Calculated properties

Crystal & Case & Functional & Remark & Vertical CTL from q = -1 to q = 0 with respect to the Si0.75Ge0.25 VBM [eV] & Reorganization energy in the final charge state, q = -1 → 0 [eV] & Configuration coordinate displacement ΔQ for the 0/-1 transition [amu^½ Å] \\
\hline
interstitial H near the interface of SiO2 on Si0.75Ge0.25(110) strained to Si & 9.4 Å into the Si0.75Ge0.25 from interface 2, bonded to 1 Ge + 1 Si at charge +1, bonded to 1 Si at charge -1 & HSE06 & one site in one model; a metastable level; includes a wider rearrangement of the stack; its depth differs with its charge; this method missed its lab check; includes rebonding & 0.01 & 0.30 & 23.9 \\